Ni3Tl2F8 in No. 12 was studied in r²SCAN+U, where its mean atomic volume equals 16.0 A^3/atom.